Calculated properties

| Compound | Space group | System | Theory | Remark | Result |
|---|---|---|---|---|---|
| Hf2Zr2N3 | P-1, triclinic | - | BEEF-vdW | - | density of states within about 0.4 eV of the Fermi level 0.381 states/eV per atom |
| TiMnPd6 | P4/mmm, tetragonal | neutral Pd monovacancy (next to 8 Pd and 4 Ti), supercell size: 32 atoms | GAM | - | density of states within about 0.4 eV of the Fermi level 0.662 states/eV per atom; spin polarisation near the Fermi level 2.70 %; net spin moment of the cell 18.18 μB; largest spin moment on one atom 4.195 μB |
| HfV6P4 | P-6m2, hexagonal | neutral vanadium monovacancy (11-fold site), supercell size: 33 atoms | r2SCAN meta-GGA | doubtful: the average over energy may be far from the value at the Fermi level itself, and can even change the other way | density of states within about 0.4 eV of the Fermi level 0.802 states/eV per atom |
| Sc4Ir7Ge6 | Im-3m, cubic | Si-for-Ge substitution, substitution level 1/12 | HSE06 hybrid DFT | - | density of states within about 0.4 eV of the Fermi level 0.303 states/eV per atom |
| ScHfIrCu | F-43m, cubic | Ti-for-Hf substitution, substitution level 1/8 | DFT-LDA | - | density of states within about 0.4 eV of the Fermi level 0.687 states/eV per atom |
| ordered ZrPdCuGa0.5Al0.5 | P-4m2, tetragonal | neutral Ga antisite on the Al site, supercell size: 32 atoms | DFT (PBEsol) | - | density of states within about 0.4 eV of the Fermi level 0.409 states/eV per atom |
| Mo2V3Co | R-3m, rhombohedral | - | AM05 | - | density of states within about 0.4 eV of the Fermi level 1.306 states/eV per atom |
| fcc Fe | Fm-3m | Au substituting for Fe, 1 in 27 | r2SCAN+rVV10 | - | density of states within about 0.4 eV of the Fermi level 0.862 states/eV per atom; spin polarisation near the Fermi level -68.05 %; net spin moment of the cell 73.98 μB; largest spin moment on one atom 2.954 μB |
| Sc4PdAu2Ga | R-3m, rhombohedral | neutral Sc antisite on the Pd site, supercell size: 32 atoms | r2SCAN meta-GGA | - | density of states within about 0.4 eV of the Fermi level 0.810 states/eV per atom |
| Ir6Zn5Ge | Cmmm | neutral Zn vacancy (site 3 of 3), 36-atom cell | r2SCAN+SOC | - | density of states within about 0.4 eV of the Fermi level 0.599 states/eV per atom |
| Sr2Au3Ga6 | P31m, trigonal | neutral native Ga interstitial, supercell size: 33 atoms | HSE06 hybrid DFT | - | density of states within about 0.4 eV of the Fermi level 0.321 states/eV per atom |
| VW2Si6 | I4/mmm, tetragonal | Mn-for-vanadium substitution, substitution level 1/4 | HSE06 hybrid DFT | - | density of states within about 0.4 eV of the Fermi level 0.154 states/eV per atom |
| TiVGe | P4/nmm, tetragonal | Sn-for-Ge substitution, substitution level 1/8 | DFT (PBEsol) | - | density of states within about 0.4 eV of the Fermi level 0.622 states/eV per atom |
| MnFe4B2P | Fmmm, orthorhombic | Re-for-Mn substitution, substitution level 1/4 | r2SCAN meta-GGA | - | density of states within about 0.4 eV of the Fermi level 0.541 states/eV per atom; spin polarisation near the Fermi level -30.27 %; net spin moment of the cell 42.79 μB; largest spin moment on one atom 2.859 μB |
| Ti4Zr2C5 | R-3m, rhombohedral | neutral Ti monovacancy (site 1 of 2), supercell size: 33 atoms | HSE06 hybrid DFT | - | density of states within about 0.4 eV of the Fermi level 0.319 states/eV per atom |
| Ca2CuZn4Ge3 | C222, orthorhombic | Ga-for-Ge substitution (4-fold site), substitution level 1/9 | DFT (PBEsol) | - | density of states within about 0.4 eV of the Fermi level 0.283 states/eV per atom |
| spinel MgV2O4 | - | Ru-for-Mg substitution, substitution level 1/4 | r2SCAN meta-GGA | not the ground state; doubtful: the cells may differ in a second way, such as a distortion that only some of them made, so their differences needn't come from the stated change | density of states within about 0.4 eV of the Fermi level 0.502 states/eV per atom |
| ZrTi2Co2Si3 | Cmcm | - | DFT (PBEsol) | - | density of states within about 0.4 eV of the Fermi level 0.775 states/eV per atom; energy of mixing from Zr3Co2Si3 and Ti3Co2Si3 in the Cmcm structure 8.479 meV/atom |
| Hf4Nb3C7 | C2/m, monoclinic | - | SCAN | - | density of states within about 0.4 eV of the Fermi level 0.263 states/eV per atom |
| Co3IrAl4 | Pmmm | - | r2SCAN meta-GGA | - | density of states within about 0.4 eV of the Fermi level 0.407 states/eV per atom; shear modulus (Hill average) 134.1 GPa; Young's modulus (Hill average) 331.8 GPa; Poisson's ratio (Hill average) 0.237; longitudinal speed of sound in a polycrystal 6.838 km/s; transverse speed of sound in a polycrystal 4.013 km/s |
| ordered W0.5Mo0.5Al | P4mm, tetragonal | - | DFT-LDA | - | density of states within about 0.4 eV of the Fermi level 0.533 states/eV per atom |
| Ta4Cr3C7 | R3 | Ti substituting for Ta (site 1 of 2), 1 in 8 | r2SCAN+rVV10 | - | density of states within about 0.4 eV of the Fermi level 0.289 states/eV per atom; spin polarisation near the Fermi level 24.93 %; net spin moment of the cell 14.6 μB; largest spin moment on one atom 2.336 μB |
| Zr5N5O2 | C2/m, monoclinic | neutral O monovacancy, supercell size: 36 atoms | BLYP | - | density of states within about 0.4 eV of the Fermi level 0.179 states/eV per atom |
| TaMoS2Te2 | - | W-for-Ta substitution in a sheet, substitution level 1/6 | HSEsol | - | density of states within about 0.4 eV of the Fermi level 0.322 states/eV per atom |